First-principles data

formula & symmetry & system & method & remark & result \\
\hline
hexagonal BaCoO$_{3}$ & - & - & LAK & - & net magnetic moment μ 0.20 Bohr magnetons per atom \\
(001) FeSi-type RuSi surface & P2$_{1}$3 & 7.1 Å film & RPBE & doubtful: it includes the strain energy of another functional's geometry & surface energy γ 1.98 J/m^2 \\